According to transition-state theory on r2SCAN+rVV10, a single Fe adatom on bare β-Si3N4(0001) (remark: this method missed its lab check on barriers; the surface is metastable, as it has a lower form) has a single-path hopping rate in the most favourable direction at 25 °C of 1.6e-16 s⁻¹, a single-path hopping rate in the most favourable direction at 100 °C of 8.1e-11 s⁻¹, a single-path hopping rate in the most favourable direction at 250 °C of 0.00025 s⁻¹ and a single-path hopping rate in the most favourable direction at 400 °C of 1.0 s⁻¹.

At the transition-state theory on r2SCAN+rVV10 with PBEsol's prefactor level, Zn/Rh(110) (single adatom) (remark: this method missed its lab check on barriers; the slab's magnetism may be an artefact) shows a single-path hopping rate in the most favourable direction at 25 °C of 9.4e+06 s⁻¹, a single-path hopping rate in the most favourable direction at 100 °C of 1.1e+08 s⁻¹, a single-path hopping rate in the most favourable direction at 250 °C of 1.9e+09 s⁻¹ and a single-path hopping rate in the most favourable direction at 400 °C of 9.1e+09 s⁻¹.